Calculated properties

* Cu₂MnS₂ [C2, monoclinic]: r2SCAN formation energy -0.56 eV/atom